compound & symmetry & case & method & remark & result \\
\hline
Co$_2$HfSi$_2$ & I4/mmm, No. 139 & substitutional Sr on the Hf site, 1 out of 5 & GGA-PBEsol & - & DOS within ~0.4 eV of E$_F$ 0.565 states/eV per atom \\
rhombohedral rubidium lithium bismuth chloride RbLi2BiCl6 & R-3, #148 & - & EV93 & doubtful & direction-averaged hole mass m$_h$ (harmonic mean) 4.340 m0 \\
CdHg$_2$S$_3$ & Cmc2$_1$, No. 36 & (100) face, 18.6 Å slab & MS1 & - & electron affinity χ 4.19 eV \\
Rh$_2$In$_5$ & C2/m, No. 12 & - & GGA-PBEsol & - & DOS within ~0.2 eV of E$_F$ 0.313 states/eV per atom; polycrystalline shear modulus in the Voigt-Reuss-Hill approximation 35.50 GPa; VRH-averaged elastic modulus E 95.03 GPa; polycrystalline Poisson's ratio ν (Hill average) 0.338; v$_L$ (polycrystal) 3.958 km/s; transverse sound velocity v$_t$ of the polycrystalline aggregate 1.956 km/s \\
LiCuIn$_2$Se$_4$ & I$\bar{4}$2m, No. 121 & substitutional Cd on the In site, 1 out of 8 & r²SCAN & - & ΔE$_{sub}$ 0.73 eV \\
K3WS4 & I-43m & neutral W vacancy, 32-atom cell & HISS & doubtful: the average over energy may be far from the value at the Fermi level itself, and can even change the other way & DOS within ~0.4 eV of E$_F$ 0.262 states/eV per atom \\
LaAg$_2$Al$_2$ & P4/nmm, No. 129 & - & r²SCAN & - & DOS within ~0.4 eV of E$_F$ 0.569 states/eV per atom \\
MgPd7Sb2As2 & C2/m & P substituting for As, 1 in 8 & PET-OMAD-S (machine-learned potential) & - & ΔE$_{sub}$ -0.40 eV \\
W$_4$MoS$_{10}$ & R3m, No. 160 & substitutional P on the S site (site 5 of 10), 1 out of 30 & PET-MAD-S 1.6+D3(BJ) (machine-learned potential) & - & ΔE$_{sub}$ 1.45 eV \\
HfPt$_3$Pd$_4$ & Immm, No. 71 & - & r2SCAN+SOC & doubtful: it includes the strain energy of another functional's geometry & formation energy from the elements -0.57 eV/atom \\
V3W3Mo2 & Immm & (100) surface, 6.1 Å film & GGA-PBEsol & - & workfunction 4.13 eV \\
NiCu$_2$Zn$_3$ & P4/mmm, No. 123 & - & r²SCAN & - & length of lattice vector a 2.665 Å; c-axis length 10.33 Å; crystallographic density D$_x$ 8.645 g/cc; average nearest-neighbour interatomic distance 2.537 Å; smallest interatomic separation 2.494 Å \\
ZnCd$_3$Hg$_6$S$_2$Te$_8$ & Cm, No. 8 & - & r²SCAN & - & crystallographic density D$_x$ 6.845 g/cc; average nearest-neighbour interatomic distance 2.709 Å; length of lattice vector a 36.93 Å; b 4.523 Å; c-axis length 7.836 Å; β (conventional cell) 94.07 degrees \\
cadmium oxide & Fm$\bar{3}$m, No. 225 & substitutional Pb on the Cd site, 1 out of 16 & GGA-PBEsol & - & DOS within ~0.4 eV of E$_F$ 0.038 states/eV per atom \\
Nb$_3$S$_4$ & P6$_3$/m, No. 176 & substitutional B on the S site (6-fold site), 1 out of 16 & HSE & - & DOS within ~0.4 eV of E$_F$ 0.309 states/eV per atom \\
MgLaPd & P$\bar{6}$2m, No. 189 & - & HISS & - & calculated electronic band gap 0.00 eV \\
Mg$_3$Ir$_2$Ag & - & (110)-cut slab, ca. 11 Å thick, in the ordered crystal's own setting & GGA-PBEsol & - & DOS within ~0.2 eV of E$_F$ 0.475 states/eV per atom \\
Pt$_2$Ni$_6$Ge$_3$Si$_5$ & Pm, No. 6 & neutral B in an interstitial position, 32-atom supercell & r²SCAN & - & DOS within ~0.4 eV of E$_F$ 0.310 states/eV per atom \\
V$_2$MoMn & Fm$\bar{3}$m, No. 225 & (110) face, 10.4 Å slab & optB86b-vdW & doubtful: it includes the strain energy of another functional's geometry & surface energy per unit area 3.23 J/m² \\
TiCr$_2$ & Fd$\bar{3}$m, No. 227 & substitutional In on the Ti site, 1 out of 8 & LAK & doubtful: it includes the strain energy of another functional's geometry & ΔE$_{sub}$ 1.25 eV \\
BiTeO3I & P21/c & Pb substituting for Bi, 1 in 4 & SCAN+rVV10 & - & total spin moment per cell 1 μB; maximum local spin moment 0.250 μB \\
Co$_2$AgAl & P3m1, No. 156 & (11$\bar{2}$0) face, 6.7 Å slab & r²SCAN & - & net spin moment 0.93 μB/atom \\
In3SbS6 & P21/m & (010) surface, 5.8 Å film & MACE-MPA-0 (machine-learned potential) & - & surface energy per unit area 0.46 J/m² \\
Pd2AgSb & Fm-3m & - & GGA-PBEsol & - & DOS within ~0.2 eV of E$_F$ 0.425 states/eV per atom; average electron speed at the Fermi level 7.125 10⁵ m/s \\
Sr$_2$Sc$_2$O$_5$ & C2/m, No. 12 & (010) face, 8.2 Å slab & r²SCAN & - & VBM depth below vacuum 4.43 eV \\
Mg$_2$In$_2$La$_2$PtLi & P1, No. 1 & - & HSE & doubtful: it includes the strain energy of another functional's geometry & alloy formation enthalpy from the Amm2 parent compounds Mg$_4$La$_2$PtLi and In$_4$La$_2$PtLi -47.60 meV per atom \\
CsTlZn2Sb2 & P-3m1 & (11-20) surface, 6.8 Å film & r²SCAN & - & surface energy per unit area 0.37 J/m² \\
KInSbH & R3m, No. 160 & (11$\bar{2}$0) face, 6.8 Å slab & LDA & - & calculated minimum direct band gap 0.630 eV \\
Ti5Pt4Pd & P4/mmm & - & PET-OMat-S (machine-learned potential) & - & polycrystalline shear modulus in the Voigt-Reuss-Hill approximation 75.87 GPa; VRH-averaged elastic modulus E 199.1 GPa; stiffness matrix element C11 280.2 GPa; stiffness matrix element C12 105.4 GPa; stiffness matrix element C13 129.0 GPa; stiffness matrix element C33 304.7 GPa \\
Ag$_2$WSe$_4$ & - & substitutional Ta on the W site in a sheet, 1 out of 4 & rev-vdW-DF2 & - & workfunction 5.64 eV \\
RhCu$_4$Al$_5$ & P4/m, No. 83 & (101) face, 10.9 Å slab & r2SCAN+rVV10 & - & surface energy per unit area 1.87 J/m² \\
TiNbMo$_4$ & Cmmm, No. 65 & - & HSE & - & DOS within ~0.2 eV of E$_F$ 0.472 states/eV per atom \\